{"formula": "aqueous [Ta(C4H2O4)(OH)3(H2O)]", "case": "octahedral, singlet, ligand bound by 2 carboxyl O; ligand, in any protonation state: maleate", "xc": "B3LYP-D4/C-PCM with 12 explicit outer waters", "Ta–O(ligand carboxyl) bond distance (mean) [Å]": 2.070, "⟨r(Ta–O_OH)⟩ [Å]": 1.903, "mean Ta–O(H2O) bond length [Å]": 2.223, "H-bond count with outer waters (solute as donor)": 5, "number of hydrogen bonds donated to the solute by outer-shell water molecules": 5}